formula  space group  functional  calculated smallest direct gap [eV]
BiSbSTe2  R3m  HSE06@PBE  0.201